DFT results

With r²SCAN, we obtain for orthorhombic MgZr₂Rh₂ (Immm, No. 71) a Rh–Rh nearest-neighbor distance of 2.64 Å, a Mg–Rh nearest-neighbor distance of 2.65 Å and a Zr–Rh nearest-neighbor distance of 2.68 Å.
Calculations on monoclinic Cs₂Ac₂PuO₆ (C2/m, No. 12) with r²SCAN yield a Pu–O nearest-neighbor distance of 2.22 Å, an Ac–O nearest-neighbor distance of 2.48 Å and a Cs–O nearest-neighbor distance of 3.11 Å.
Calculations on tetragonal Ca₂RuIr₃Ge₄ (P4̄m2, No. 115) with r²SCAN yield an Ir–Ge nearest-neighbor distance of 2.46 Å, a Ru–Ge nearest-neighbor distance of 2.46 Å and a Ca–Ru nearest-neighbor distance of 3.23 Å.
Calculations on In7Sn (Fm-3m) with r²SCAN yield an In–In nearest-neighbor distance of 3.34 Å and an In–Sn nearest-neighbor distance of 3.34 Å.
Calculations on MnFeOTe (P21/m) with r²SCAN yield a Fe–O nearest-neighbor distance of 1.91 Å, a Mn–O nearest-neighbor distance of 2.01 Å and a Fe–Te nearest-neighbor distance of 2.62 Å.
Calculations on monoclinic Sr₂MgWO₆ (C2/m, No. 12) with r²SCAN yield a W–O nearest-neighbor distance of 1.92 Å, a Mg–O nearest-neighbor distance of 2.06 Å and a Sr–O nearest-neighbor distance of 2.55 Å.
Calculations on tetragonal Zr₂RhZn₂In₆ (P4/mmm, No. 123) with r²SCAN yield a Rh–In nearest-neighbor distance of 2.69 Å, a Zn–In nearest-neighbor distance of 2.90 Å and a Zr–Zn nearest-neighbor distance of 2.99 Å.
Calculations on orthorhombic NbCo (Pnma, No. 62) with r²SCAN yield a Nb–Co nearest-neighbor distance of 2.55 Å.
With r²SCAN, we obtain for LaMgSi3 (Cmcm) a Si–Si nearest-neighbor distance of 2.33 Å, a Mg–Si nearest-neighbor distance of 2.67 Å and a La–Si nearest-neighbor distance of 3.17 Å.
With r²SCAN, we obtain for cubic ScNi₄Bi (F4̄3m, No. 216) a Ni–Ni nearest-neighbor distance of 2.44 Å, a Ni–Bi nearest-neighbor distance of 2.88 Å and a Sc–Ni nearest-neighbor distance of 2.88 Å.
Calculations on tetragonal Mg(ClO₂)₂·6H₂O (P4₂/nmc, No. 137) with r²SCAN+rVV10 yield a H–O nearest-neighbor distance of 0.97 Å, a Cl–O nearest-neighbor distance of 1.58 Å and a Mg–O nearest-neighbor distance of 2.03 Å.
Calculations on monoclinic Tl₂Pb₂NpO₆ (C2/m, No. 12) with r²SCAN yield a Np–O nearest-neighbor distance of 2.00 Å, a Pb–O nearest-neighbor distance of 2.34 Å and a Tl–O nearest-neighbor distance of 2.65 Å.
Calculations on triclinic C₂₈H₂₀CuN₆O₈S₂ (P1̄, No. 2) with r²SCAN+rVV10 yield a C–S nearest-neighbor distance of 1.74 Å and a Cu–N nearest-neighbor distance of 1.96 Å.
Calculations on monoclinic Au₈InGe₂ (C2/m, No. 12) with r²SCAN yield an Au–Ge nearest-neighbor distance of 2.66 Å, an Au–In nearest-neighbor distance of 2.76 Å and an Au–Au nearest-neighbor distance of 2.85 Å.
With r²SCAN, we obtain for hexagonal LaPdP (P6₃/mmc, No. 194) a Pd–P nearest-neighbor distance of 2.47 Å, a La–P nearest-neighbor distance of 3.15 Å and a La–Pd nearest-neighbor distance of 3.15 Å.
Calculations on monoclinic Ta₆Mo₃Ir (P2₁/m, No. 11) with r²SCAN yield a Ta–Mo nearest-neighbor distance of 2.73 Å, a Ta–Ir nearest-neighbor distance of 2.77 Å and a Ta–Ta nearest-neighbor distance of 2.79 Å.
Calculations on C34H32Cl4CuN6O2 (P-1) with r²SCAN+rVV10 yield a H–C nearest-neighbor distance of 1.08 Å, a N–N nearest-neighbor distance of 1.31 Å, a N–C nearest-neighbor distance of 1.35 Å, a C–C nearest-neighbor distance of 1.37 Å, a C–O nearest-neighbor distance of 1.42 Å and a C–Cl nearest-neighbor distance of 1.74 Å.
Calculations on hexagonal Ca₂PdAuAs₂ (P6̄m2, No. 187) with r²SCAN yield an Au–As nearest-neighbor distance of 2.48 Å, a Pd–As nearest-neighbor distance of 2.48 Å and a Ca–Pd nearest-neighbor distance of 3.17 Å.
With r²SCAN+rVV10, we obtain for orthorhombic CdAl₄S₇ (Pmn2₁, No. 31) an Al–S nearest-neighbor distance of 2.18 Å and a Cd–S nearest-neighbor distance of 2.44 Å.
With r²SCAN+rVV10, we obtain for tetragonal Rb₂AuBr₇ (I4/mmm, No. 139) an Au–Br nearest-neighbor distance of 2.46 Å, a Br–Br nearest-neighbor distance of 2.55 Å and a Rb–Br nearest-neighbor distance of 3.97 Å.
Calculations on Li4Hf3S8 (R-3m) with r²SCAN yield a Li–S nearest-neighbor distance of 2.40 Å, a Hf–S nearest-neighbor distance of 2.54 Å and a Li–Li nearest-neighbor distance of 2.60 Å.
With r²SCAN, we obtain for BaCd2Si3O9 (P-1) a Si–O nearest-neighbor distance of 1.58 Å, a Cd–O nearest-neighbor distance of 2.25 Å and a Ba–O nearest-neighbor distance of 2.57 Å.
With r²SCAN, we obtain for hexagonal Zr₂Mn₁₂P₇ (P6̄, No. 174) a Mn–P nearest-neighbor distance of 2.29 Å and a Zr–P nearest-neighbor distance of 2.77 Å.
With r²SCAN+U, we obtain for rhombohedral Li₂FePuO₆ (R3, No. 146) a Fe–O nearest-neighbor distance of 1.98 Å, a Li–O nearest-neighbor distance of 2.00 Å and a Pu–O nearest-neighbor distance of 2.00 Å.